LaLuO2S (space group P3m1); SevenNet-l3i5 (machine-learned potential); mean atomic volume 21.6 Å3/atom
Ag2NiSn (space group Pm); PW91; mean atomic volume 17.5 Å3/atom